* Ga on In's site beside a vacancy of Se in free-standing monolayer InSe: r2SCAN+rVV10 (remark: such values missed their lab check) transition level above valence band (+2/+1) -0.17 eV, transition level below conduction band (+2/+1) 2.24 eV, transition level relative to the vacuum level (+2/+1) -6.44 eV, transition level above valence band (+1/0) 0.25 eV, transition level below conduction band (+1/0) 1.82 eV, transition level relative to the vacuum level (+1/0) -6.02 eV
* cubic Y2O3 in Ia-3, Si-F pair (Si_Y–F_O), charge +2, C1 symmetry, local vibrational mode: the 3rd highest of 4, mainly a stretch of O-Si: PBEsol at r2SCAN's lattice (remark: its lab check passed, but had no case like this) harmonic wavenumber 726 cm-1
* amorphous-phase Ga2O3, O atom (of a hydroxyl; neighbours Ga at 1.87 Å (which has 4 O), Ga at 1.96 Å (5 O); H at 0.986 Å; 0.99 Å from the defect) at interstitial H (charge -1; as a hydroxyl; nearest metals Ga at 2.5 Å, Ga at 2.5 Å, Ga at 2.7 Å, Ga at 2.9 Å and Ga at 3.1 Å): LAK on r2SCAN geometries (remark: such values missed their lab check; a learned potential made the glass; metals trap two of the electrons) quadrupole coupling C_Q of ¹⁷O 7.88 MHz, field-gradient asymmetry η 0.46
* HfZrO4 in Pc, vacancy-W pair (V_O–W_Hf), polar orthorhombic phase, Hf and Zr in alternate (001) planes, charge +1, spin 1/2, on the O site with 2 Hf and 2 Zr at a mean 2.19 Å, about C1 symmetry, nucleus: Zr with 7 O at 2.02 to 2.27 Å, 3.44 Å from the atom with the most spin: r2SCAN on HSE06 geometries (remark: hardly checked against measurements for such a metal; the isotropic part lacks core polarization; in a test radical the isotropic part was over 25% off the all-electron value) axial ⁹¹Zr hyperfine coupling b (A∥ = a + 2b) -0.43 MHz